Computed values

Within CCSD(T)//ωB97X-D3(BJ), the oxidative addition Co(CH2CHCH2)(CO)2(g) + CH3OH(g) → CoH(CH2CHCH2)(CH3O)(CO)2(g) (remark: the same calculation in ωB97M-V missed its lab check on activation energies; a large T1 diagnostic; its basis overbinds saddles with such heavy atoms, so the barrier is probably too low) is found to have an activation enthalpy at 298 K (from separated reactants, singlet path) of 106.9 kJ/mol.

Within HSE06, a N-on-O substitution neighboring a Ge-on-Ga substitution in beta-Ga2O3 (in its lowest form at each charge) (remark: the supercell may bias an open shell's anisotropy; not checked against measurements) is found to have a change in formation energy at a hydrostatic volume change of -1.5% (charge +1, Fermi level at the valence band top) of 16 meV, a change in formation energy at a hydrostatic volume change of +1.5% (charge +1, Fermi level at the valence band top) of -17 meV, a change in formation energy at -2% biaxial strain in the (001) plane (charge +1, Fermi level at the valence band top) of 101 meV, a change in formation energy at +2% biaxial strain in the (001) plane (charge +1, Fermi level at the valence band top) of -16 meV, a change in formation energy at -1% strain under uniaxial stress along [100] (charge +1, Fermi level at the valence band top) of 15 meV and a change in formation energy at +1% strain under uniaxial stress along [100] (charge +1, Fermi level at the valence band top) of -15 meV.